First-principles data

At the PBEsol level, ordered Cd0.5Zn0.5Rh (Fm-3m) (remark: doubtful) shows an average v_F of 4.257 10⁵ m/s.

According to LDA, Si2STe3 (Cm) has an average volume per atom of 30.4 A^3/atom.